Calculated properties

DFT (r2SCAN) predicts that AgAu3Cu4Sn4 (Amm2, no. 38) (remark: doubtful: it includes the strain energy of another functional's geometry) has a ΔEf of -0.04 eV atom⁻¹. PBE+D3(BJ) predicts that ordered In0.5Ga0.5Se (P-6m2, no. 187) has a ΔEf of -0.50 eV atom⁻¹. DFT (PBEsol) gives Zn3GeO4 (Cm) (remark: doubtful) a d_min(O–first shell) of 1.870 Å and a d_max from O to its first coordination shell of 2.154 Å. DFT (LDA) gives Hg4Ni (Im-3m, no. 229) a wavenumber of the lowest-lying optical phonon at the Brillouin zone centre (negative if imaginary) of 37.96 cm-1. DFT (r2SCAN) gives ordered AlP0.5As0.5 (Pmn21, no. 31) (remark: doubtful) a CBM effective mass of 0.32 mₑ. PET-MAD-S 1.6 (machine-learned potential) predicts that KScHf2O6 (Amm2) (at 2.5 GPa) has a volume of 13.5 Å³/atom. PBE+U gives BiEuPt5 (R-3, no. 148) a volume of 19.8 Å³/atom. DFT (PBE) gives Cd5S6Zn (R3, no. 146) a reciprocal of the direction-averaged inverse hole effective mass of 0.362 mₑ. vdW-DF-C09 predicts that IrCu (Cmmm) (on the lattice of CoCu) has an average DOS within approximately ±0.2 eV of the Fermi level of 0.874 states/eV per atom and a mean magnitude of the group velocity on the Fermi surface of 4.545 10⁵ m/s. DFT (r2SCAN) predicts that CaO2SeTi (P3m1, no. 156) (remark: doubtful) has a CBM effective mass of 1.90 mₑ. PBE+U predicts that Mg4MnO5 (R-3m, no. 166) (uniaxial [0001] strain of -1.6%) has a largest single-site spin moment (m_max) of 4.525 μB. PBE+U gives CrF6Li3 (P-4n2, no. 118) a ΔEf of -3.14 eV atom⁻¹. WC gives NiO (Fm-3m) (remark: doubtful) an average DOS within approximately ±0.2 eV of the Fermi level of 0.882 states/eV per atom and a mean magnitude of the group velocity on the Fermi surface of 4.291 10⁵ m/s. PET-OMat-S (machine-learned potential) gives Co3NiGeSi3 (R3) (+0.75% shear strain between [11-20] and [1-100]) an elastic strain energy of 0.196 meV/atom and a shearing stress of 0.721 GPa. hybrid DFT (HSE06) gives Mg2O6TiZr (P4/mmm, no. 123) a calculated lowest direct bandgap of 2.489 eV. optB86b-vdW predicts that MoSb2 (Pnnm, no. 58) (cell parameters taken from CrSb2) has a calculated bandgap of 0.00 eV.